DFT results

Compound & Symmetry & System & Method & Result & lab value \\
\hline
Nb2Ta2S7Te & Pm & on the lattice of Nb2Re2S7Te & r2SCAN meta-GGA & density of states N(E) averaged over approximately E$_{F}$ ± 0.4 eV 0.591 states/eV per atom & - \\
W$_{2}$TiMoS$_{8}$ & No. 156 & biaxially strained by +1.6% in the (0001) plane & r²SCAN+rVV10 & average volume per atom 18.8 Å^3/atom & - \\
Pb2Sn2TeSSe2 & Cm, No. 8 & - & rev-vdW-DF2 & lattice parameter a 14.87 Å; cell length b 4.305 Å; lattice parameter c 8.807 Å; crystallographic density D$_{x}$ 7.046 g cm⁻³; average nearest-neighbour interatomic distance 2.800 Å; ∠(a, c) of the conventional cell 125.9 ° & - \\
Sc$_{2}$PdCu & No. 225 & - & r2SCAN meta-GGA & formation energy from the elements -0.61 eV per atom & - \\
C$_{4}$H$_{12}$Cl$_{2}$CoN$_{20}$ & No. 104 & - & HSE06 hybrid DFT & calculated band gap E$_{g}$ 4.67 eV & - \\
HfPdNi$_{2}$Si$_{4}$ & No. 6 & +2.4% uniaxial strain parallel to [001] & HSE06 hybrid DFT & calculated band gap E$_{g}$ 0.00 eV & - \\
AgBiTe$_{2}$ & No. 166 & starting from the R-3m structure & DFT-LDA & calculated band gap E$_{g}$ 0.00 eV & AgBiTe2 (rocksalt (B1), Fm-3m): band gap 0.3 eV \\
GaIn$_{5}$As$_{3}$Sb$_{3}$ & No. 25 & - & r2SCAN meta-GGA & average volume per atom 30.7 Å^3/atom & - \\